Calculated properties

DFT-r2SCAN run on WYN3 (Ama2) finished: hole polaron mass = 1.8 m_e
DFT-r2SCAN run on AlSeO4F (C2/c) finished: hole polaron mass = 14 m_e
r2SCAN+rVV10 and r2SCAN run on Pd2GeO6 (C2/m) finished: hole polaron mass = 3.9 m_e
DFT-r2SCAN run on AlScCa2S5 (Cmc2_1) finished: hole polaron mass = 2.7 m_e
DFT-r2SCAN run on KIn3Cr2O14H6 (R-3m) finished: hole polaron mass = 4.9 m_e
r2SCAN+rVV10 and r2SCAN run on ordered CdSe0.5S0.5 (I-42d) finished: hole polaron mass = 0.99 m_e
DFT-r2SCAN run on α-V2Zn3O8 finished: hole polaron mass = 3.7 m_e
DFT-r2SCAN run on half-Heusler TiRhSb (F-43m) finished: hole polaron mass = 0.99 m_e
DFT-r2SCAN run on Fe3V2Ge2 (R3m) finished: hole polaron mass = 1.7 m_e
r2SCAN+rVV10 and r2SCAN run on erniggliite (SnTl2As2S6) finished: hole polaron mass = 2.1 m_e
r2SCAN+rVV10 and r2SCAN run on BaSrMgAsP (Cmc21) finished: hole polaron mass = 1.0 m_e
r2SCAN+rVV10 and r2SCAN run on wurtzite CdS (P63mc) finished: hole polaron mass = 1.5 m_e
r2SCAN+rVV10 and r2SCAN run on LuSBr (Pmmn) finished: hole polaron mass = 1.1 m_e
r2SCAN+rVV10 and r2SCAN run on AlGaZnTe4 (I-4) finished: hole polaron mass = 0.65 m_e
DFT-r2SCAN run on InO (I4/mmm) finished: hole polaron mass = 0.53 m_e
DFT-r2SCAN run on RhAgS2 (R-3m) finished: hole polaron mass = 1.2 m_e